Computed values

We ran transition-state theory on r2SCAN+rVV10 on the reaction Si-O-H* + GaMe3 → Si-O-GaMe2* + CH4 (next cycle's ligand exchange; following O-H* + SiCl4 → O-SiCl3* + HCl and then O-SiCl3* + H2O → O-SiCl2(OH)* + HCl and then O-SiCl2(OH)* + H2O → O-SiCl(OH)2* + HCl and then O-SiCl(OH)2* + H2O → O-Si(OH)3* + HCl; the grafted Si is bonded to one O of the surface) on α-cristobalite SiO₂(101) slab with 4.9 single Si–OH groups per square nanometer of surface (A_cell = 1.63 nm²) (remark: this method missed its lab check on barriers) and found that its log10 k for the surface reaction of the adsorbed reactant (k in s⁻¹, 300 °C) is 7.2 and its log10 k for the surface reaction of the adsorbed reactant (k in s⁻¹, 400 °C) is 8.0.